Simulation summary

r²SCAN predicts that W3Ge2 [P4/mbm] has a ΔEf of 0.5 eV per atom.
r²SCAN predicts that FeCo2Be2Si [P-3m1] has a ΔEf of -0.3 eV per atom.
HSE06 fit to orders gives Co5O4(AsO4) [F-43m] (transition: Curie) a mean-field Curie temperature from HSE06 energy mapping of 526 K, a Weiss temperature θ from exchange constants fitted to HSE06 spin-configuration energies of -430 K, a magnon band width W_mag (HSE06 fit to spin configurations) of 129 meV and a HSE06 spin wave stiffness coefficient from exchange constants fitted to spin configurations of 257 meV Å².
r2SCANh gives NaGaH4 [Cmcm] a magnetization M of 0.0 μB per atom.
r²SCAN gives Sc4Ni2In3Si [Pmm2] a magnetization M of 0.0 μB per atom.
HSE predicts that SrScAlTiO6 [P21/c] has a theoretical smallest valence-to-conduction band separation at the same k-point of 5.98 eV.
r²SCAN gives Lu4O5 [Pbca] a magnetization M of 0.0 μB per atom.
r2SCAN+rVV10 predicts that La2PdAg2Bi4 [P4/nmm] has a ΔEf of -0.6 eV per atom.
r²SCAN gives Sc3Ag [Imma] a volumetric mass density of 4.53 g/cm^3, a cohesive energy per atom of 3.86 eV per atom and a DOS at the Fermi level of 0.349 per eV per atom.
r2SCAN+rVV10 gives Cs6GaBi3 [P21/m] a B0 of 13 GPa.
r²SCAN predicts that SrY2BiSe6 [P1] has an atomic volume of 31 A^3/atom.
r2SCAN+U gives SrTi3O4 [Ccc2] a magnetization M of 0.0 μB per atom.
r2SCAN+rVV10 predicts that CsZr2F9 [I4/mcm] has a volumetric mass density of 3.82 g/cm^3 and a cohesive energy per atom of 5.64 eV per atom.
r2SCAN+rVV10 gives ZnFeAuSe3 [P4/nmm] an atomic volume of 23 A^3/atom.
r2SCAN+U predicts that Li5Co5Fe2Al2O14 [P2/m] has an atomic volume of 9 A^3/atom.
r2SCANh predicts that K2NiF4-type Ba2ZrO4 has a magnetization M of 0.0 μB per atom.